CaLaAlO<sub>4</sub> [I4mm, tetragonal] was studied in r²SCAN, where its single-crystal elastic constant C11 equals 284 GPa, its single-crystal elastic constant C12 equals 99.0 GPa, its single-crystal elastic constant C13 equals 132 GPa, its single-crystal elastic constant C33 equals 230 GPa, its single-crystal elastic constant C44 equals 103 GPa and its single-crystal elastic constant C66 equals 120 GPa.
Y<sub>2</sub>VO<sub>4</sub>(PO<sub>4</sub>) [I-4m2, tetragonal] was studied in r²SCAN, where its single-crystal elastic constant C11 equals 257 GPa, its single-crystal elastic constant C12 equals 41.0 GPa, its single-crystal elastic constant C13 equals 92.2 GPa, its single-crystal elastic constant C33 equals 352 GPa, its single-crystal elastic constant C44 equals 56.3 GPa and its single-crystal elastic constant C66 equals 17.3 GPa.